At the DFT-r2SCAN level, PdPtCuIn (space group Pmmm) shows an absolute value of eQV_zz/h at the copper nucleus of 16.1 MHz, a maximum copper nuclear quadrupole resonance (NQR) frequency of 8.26 MHz, an electric field gradient Vzz at In of 3.91 ×10²¹ V/m², a (Vxx − Vyy)/Vzz at the In site of 0.64, an absolute value of eQV_zz/h at the indium nucleus of 72.9 MHz and a maximum indium nuclear quadrupole resonance (NQR) frequency of 11.7 MHz.
According to DFT-r2SCAN, Hf3ZnAl2 (space group P4/mmm) has a DOS(EF) of 0.82 per eV per atom.
At the DFT-r2SCAN level, CaYAl6 (space group Pmm2) shows a Ca 3d contribution to N(EF) in states per eV per Ca atom of 0.32, an Y 4d contribution to N(EF) in states per eV per Y atom of 0.79 and an Al 3p contribution to N(EF) in states per eV per Al atom of 0.27.
According to DFT-r2SCAN, CoRh2Ir (space group Cm) has an electric field gradient Vzz at Co of -3.94 ×10²¹ V/m², a (Vxx − Vyy)/Vzz at the Co site of 0.17, an absolute value of eQV_zz/h at the cobalt nucleus of 40.0 MHz and a maximum cobalt nuclear quadrupole resonance (NQR) frequency of 8.55 MHz.